Simulation summary

InZnScLu (#139), +3% biaxial strain in the (110) plane by r²SCAN => out-of-plane strain normal to (110) -3.239 %
ThLi2GeS4 (#10) by GGA-PBEsol => E_f -1.3 eV per atom
AlAuLa (#189) by MN12-L => calculated E_gap 0.0 eV
Rb2AuBr3Cl (Amm2) by HSE06 => DOS near EF (about ±0.4 eV) 0.325 states/eV per atom
B3 MgTe by B3LYP => calculated E_gap 3.7 eV [measured: band gap 3.4 eV (zincblende, direct, low temperature)]
La2AsTe (#166) by r²SCAN => volume 32 Å3/atom
TaNb2IrNi2 (I4/mmm) by SevenNet-l3i5 (machine-learned potential) (remark: doubtful: it relaxed to a cell whose proportions differ from the given one's by over 8%) => E_f -0.3 eV per atom
SrPdAl3 (I4mm), +3.38% shear strain between [001] and [110] by PET-OMat-S (machine-learned potential) => lowest zone-center optical phonon frequency (negative if imaginary) 100.9 1/cm
InYSe2 (#166) by PET-OMat-S (machine-learned potential) (remark: without LO-TO splitting) => maximum zone-center phonon frequency (no LO-TO splitting) 192 1/cm
AuNa4HCl2 (#10) by GGA-PBEsol => average high-frequency dielectric constant 3.814, static refractive index n(0) averaged over directions 1.953
L11 AgPd (#166) by GGA-PBEsol => DOS near EF (about ±0.2 eV) 0.471 states/eV per atom, average Fermi velocity 6.726 10⁵ m/s, Drude ħω_p (rms average over x, y and z) 6.457 eV, free-carrier plasma energy in the ab plane 6.722 eV, intraband plasma frequency ωp (E ∥ c) 5.892 eV, (ρλ)_avg over directions 8.851 10⁻¹⁶ Ω m²
Li2Ni3Ba (#191) by LAK => volume 17 Å3/atom
Cd3SSe2 (#156) by r²SCAN => calculated E_gap 1.1 eV
Zn2ZrAl (#38) by r²SCAN => volume 17 Å3/atom
ZrMo2SiC4 (P3m1) by r²SCAN => volume 13 Å3/atom
CoAuTa (#194) by optB88-vdW => E_f 0.0 eV per atom